Computed values

- orthorhombic ScLaO₃(100) in No. 62, terminated by 2 O, with LaO beneath: r2SCAN calculated band gap at the surface 4.11 eV
- CaSn4Te5 in I4/mmm, (112) surface, ending in half a plane of CaTe over SnTe: r2SCAN+rVV10 calculated band gap at the surface 0.37 eV
- hexagonal Ti₄Y₂Ba₆O₁₇(101̄0) in No. 194, terminated by 2 O (out of Ba₄Ti₄O₆), with 2 O, Ba₄Ti₄O₄ (out of Ba₄Ti₄O₆) and 8 O beneath: r2SCAN calculated band gap at the surface 0.83 eV
- monoclinic Cr₂NiSe₄(100) in No. 12, terminated by a half layer of Ni, with Se beneath: r2SCAN calculated band gap at the surface 0.00 eV
- rhombohedral Ni₄BaO₈(0001) in No. 166, terminated by a half layer of Ba, with 4 O beneath: r2SCAN calculated band gap at the surface 0.19 eV
- rhombohedral ZnGeF₆(011̄2) in No. 148, F-terminated, with 2 F beneath: r2SCAN calculated band gap at the surface 5.17 eV
- lithium niobate-type ZnGeO₃(112̄0), O-terminated, with O and O beneath: r2SCAN calculated band gap at the surface 1.47 eV
- Mg2NiTa2O8 in C2/c, (001) surface, ending in half a plane of O over O, half a plane of O and O: r2SCAN+U calculated band gap at the surface 3.23 eV
- hexagonal Na₃As(0001) in No. 194, Na-terminated, with NaAs beneath: r2SCAN calculated band gap at the surface 0.68 eV
- alpha-Bi₂Te₃(0001), Te-terminated, with Bi beneath: r2SCAN+rVV10 calculated band gap at the surface 0.70 eV
- monoclinic CuN₂H₆Br(010) in No. 15, terminated by 2 H, with H₂Br beneath: r2SCAN+rVV10 calculated band gap at the surface 2.32 eV
- rhombohedral BiBaO₃(0001), terminated by a half layer of Bi, with BaO₃ beneath: r2SCAN calculated band gap at the surface 0.36 eV
- In3(PO4)2 in I-43d, (110) surface, ending in half a plane of O over O (out of PO3), half a plane of In2P2O4, PO2 (out of PO3), half a plane of O and In4O2: r2SCAN calculated band gap at the surface 2.98 eV
- GaAlP2 in I-42d, (101) surface, ending in half a plane of P over Ga, P and Al: r2SCAN calculated band gap at the surface 1.52 eV
- monoclinic TaAlO₄(401̄) in No. 12, terminated by 2 O, with Ta beneath: r2SCAN calculated band gap at the surface 4.00 eV
- BaGa2Sb2 in Pnma, (201) surface, ending in Sb over Ba and Ga: r2SCAN+rVV10 calculated band gap at the surface 0.24 eV